Computed values

Formula; Case; Theory; Result
Si(OH)3-SiH2SiH3 (Si cluster model), second transition state of Si-Si bond hydrolysis in water; "3 further explicit waters, in pure water, associative path; at this point: Si-Si breaks and H transfer"; ωB97M-V/SMD//B3LYP-D4; "Wiberg bond order between the central Si and the leaving Si 0.36; IAO charge on the central Si atom 1.80 e; charge of the departing Si atom in the intrinsic atomic orbital basis -0.28 e"
second transition state in the aqueous oxidation of the Si-Si bond of SiF2-Si on an edge of a ten-atom cage cut from silicon and capped with H, as on a (100) face (a cluster model of silicon) by H2O2 with HCl; "3 further explicit waters, etchant at 1 mol/L, its parts already together, multistep oxidation; at this point: 2 Si-O bonds form, Si-Si breaks, O-O breaks and H transfer"; ωB97M-V/SMD//B3LYP-D4; "Wiberg bond order between the central Si and the leaving Si 0.76; IAO charge on the central Si atom 1.28 e; charge of the departing Si atom in the intrinsic atomic orbital basis -0.02 e; Wiberg index for the partially formed Si-O bond 0.04"
first intermediate in the aqueous cleavage of the Si-Si bond of Si(OH)3-SiH2PH2 (a cluster model of phosphorus-doped silicon) by OH⁻; "3 further explicit waters, etchant at 1 mol/L, associative path; at this point: adduct"; ωB97M-V/SMD//B3LYP-D4; "Wiberg bond order between the central Si and the leaving Si 0.82; IAO charge on the central Si atom 1.56 e; charge of the departing Si atom in the intrinsic atomic orbital basis 0.22 e"
TS2 of HO2⁻-mediated oxidation of the Si-Si bond in the Si(SiH3)(OH)2-SiH3 cluster (silicon model) in aqueous solution; "6 further explicit waters, etchant at 1 mol/L, multistep oxidation; at this point: Si-O forms, Si-Si breaks, O-O breaks and H transfer"; ωB97M-V/SMD//B3LYP-D4; "Wiberg bond order between the central Si and the leaving Si 0.68; IAO charge on the central Si atom 1.25 e; charge of the departing Si atom in the intrinsic atomic orbital basis 0.29 e"
the first intermediate in the aqueous cleavage of the Si-Si bond of Si(OH)F-Si on an edge of a ten-atom cage cut from silicon and capped with H, as on a (100) face (a cluster model of silicon) by water (helped by H3PO4); "3 further explicit waters, etchant at 1 mol/L, associative path; at this point: adduct"; ωB97M-V/SMD//B3LYP-D4; "Wiberg bond order between the central Si and the leaving Si 0.90; IAO charge on the central Si atom 1.16 e; charge of the departing Si atom in the intrinsic atomic orbital basis -0.02 e"
first intermediate in the aqueous cleavage of the Si-Si bond of SiF3-Si(GeH3)3 (a cluster model of SiGe) by OH⁻; "3 further explicit waters, etchant at 1 mol/L, associative path; at this point: adduct"; ωB97M-V/SMD//B3LYP-D4; "Wiberg bond order between the central Si and the leaving Si 0.83; IAO charge on the central Si atom 1.69 e; charge of the departing Si atom in the intrinsic atomic orbital basis -0.15 e; new-bond Si–O Wiberg index 0.70"
intermediate in the aqueous oxidation of the Si-Si bond of SiH2(NH2)-SiH3 (a cluster model of silicon-rich nitride) by peracetic acid; "3 further explicit waters, etchant at 1 mol/L, multistep oxidation; at this point: adduct"; ωB97M-V/SMD//B3LYP-D4; "Wiberg bond order between the central Si and the leaving Si 0.96; IAO charge on the central Si atom 0.80 e; charge of the departing Si atom in the intrinsic atomic orbital basis 0.33 e; new-bond Si–O Wiberg index 0.46"